Computed values

Crystal; Space group; System; Functional; Remark; κ_lat perpendicular to c at room temperature [W m-1 K-1]; Phonon thermal conductivity parallel to the c-axis at room temperature [W m-1 K-1]
ZnInGaO4; R3m, no. 160; Au substitutional on In (AuIn), ordered model, charge +2, no free-carrier scattering, 1e20 defects/cm³; r2SCAN + T-matrix and Boltzmann transport; "this method missed its lab check on dopants that give free carriers; the defect's scattering is probably a little low; the change in the bonds probably reaches beyond the atoms calculated; the real, disordered material conducts heat much less well"; 22.8; 17.4